Crystal  Case  Theory  Remark  Result
Mo (110), bare  MoO2Cl2 adsorbed on a full inhibitor layer of acetic acid (bound by AcOH → C2H3O* + O* + ½ H2; 3.9 per nm²), 1.54 nm² supercell  r2SCAN+rVV10  not checked against measurements  adsorption energy for molecular (undissociated) adsorption, negative if favorable -2.13 eV
the gas-phase reaction Ni(mmp)2 → Ni(mmp) + mmp  mmp: 1-methoxy-2-methyl-2-propoxo  a collision-limit estimate on PBE0-D3(BJ)  not checked against measurements  upper-bound log10 k(p→∞) at 200 °C, with k in s⁻¹ -23.5; upper-bound log10 k(p→∞) at 300 °C, with k in s⁻¹ -15.7; upper-bound log10 k(p→∞) at 400 °C, with k in s⁻¹ -10.2
Fm3̄m GaN with oxygen on 6.25% of its anion sites and charge-compensating vacancies on 2.08% of its cation sites  variable-cell relaxation to zero stress, Ga47N45O3 supercell  r2SCAN meta-GGA  not checked against measurements  a lattice parameter 4.218 Å
amorphous SiO2 with 4.1 OH per nm², carrying the product of O-H* + Ru(PhEt)(Et-chd) → O-Ru(PhEt)(Et-chd·H)*  reaction Ru(PhEt)(Et-chd·H)* + H2 → Ru(Et-chd·H)(H2)* + PhEt, 1.45 nm² cell  rev-vdW-DF2//r2SCAN+rVV10  not checked against measurements; one patch of a glass that a learned potential made; the precursor's own reaction is doubtful; the slab has a lower form  E(separated products) − E(separated reactants) 1.39 eV